Computed values

monoclinic ordered Sn0.1Si0.4Ge0.5 (space group Cm), neutral interstitial Ge, 30-atom cell, from the pure elements by DFT (PBEsol) (remark: doubtful: it includes the strain energy of another functional's geometry) -> E_form 3.11 eV
rhombohedral Al5As3PSb (space group R3m), (11-20) slab, 8.2 Å film by DFT (PBE) -> average nearest-neighbour interatomic distance 2.452 Å, slab thickness between the outermost nuclei 7.388 Å, shortest interatomic contact 2.335 Å
In3Al2GaSe6, sheet by revPBE+D3(BJ) (remark: doubtful: it includes the strain energy of another functional's geometry) -> alloy formation energy referenced to the corresponding InGaSe2 and InAlSe2 sheets -3.267 meV per atom
orthorhombic HfO8Si3 (space group Immm) by DFT (r2SCAN) -> electron band mass 0.85 mₑ